Computed values

Task: estimate the PET-OMat-S (machine-learned potential) result for Nb6MoRu (Cmmm).
Answer: volume 17.4 Å³ per atom

Task: estimate the SevenNet-0 (machine-learned potential) result for Sr4SSe3 (P4/mmm).
Answer: Hill shear modulus 22.97 GPa, VRH-averaged elastic modulus E 58.48 GPa, elastic stiffness coefficient c11 71.78 GPa, elastic stiffness coefficient c12 35.55 GPa, elastic stiffness coefficient c13 21.06 GPa and elastic stiffness coefficient c33 87.16 GPa

Task: estimate the GGA-PBEsol result for Cs3NaS4 (Immm) (remark: without LO-TO splitting).
Answer: ω_max(Γ) 477 cm-1

Task: estimate the CAM-B3LYP result for MgIn2SnAs4 (Aem2).
Answer: computed electronic band gap 3.02 eV